Calculated properties

Within r2SCAN, WGeO4 in Pnna ((010)-plane biaxial strain: +0.5%) is found to have a strain energy E_s of 0.252 meV atom⁻¹ and a direction-averaged in-plane stress σ_ip (positive for tension) of 0.924 GPa. Pb2HfTiO6 in Fm-3m (-2.25% biaxial strain in the (001) plane) was studied in PET-MAD-S 1.6+D3(BJ) (machine-learned potential), where its strain energy E_s equals 15.99 meV atom⁻¹ and its direction-averaged in-plane stress σ_ip (positive for tension) equals -9.207 GPa.